crystal, symmetry, system, functional, remark, average high-frequency dielectric constant, direction-averaged n(0)
rhombohedral Cs2Na2HgSb2, R-3m, -, r2SCAN+D3(BJ), doubtful, 5.411, 2.326
hexagonal RbScTe2, P63/mmc, -, LDA, doubtful, 8.877, 2.979
tetragonal LaLuNb2S8, I-4, -, PBEsol, doubtful, 10.40, 3.224
orthorhombic CdZn7Se2Te6, Pmm2, "+1.6% (010) biaxial strain, out-of-plane dimension fixed", PBEsol, doubtful, 8.986, 2.998